DFT results

r2SCAN gives the orthorhombic KNd2CuS4 (100) surface [No. 63] (KNd2CuS4-terminated, with KNd2CuS4 beneath) a surface energy per unit area of 0.82 J m-2. r2SCAN+U predicts that the (010) surface of MnFeV4O12 [C2] (ending in 2 O over MnV2, from the bulk band edges) has an E_vac − E_CBM of 5.60 eV.